ZrCoSi in Pnma ((010) biaxial strain, ε = +1.2%) was studied in SevenNet-0 (machine-learned potential), where its volume equals 15 Å³ per atom.

Ta3NbO10 in Cm was studied in DD-PBE0, where its calculated smallest direct gap equals 3.388 eV.